## NiNaF$_{4}$ (P2$_{1}$/c)
r²SCAN+U results
computed bandgap: 1.5 eV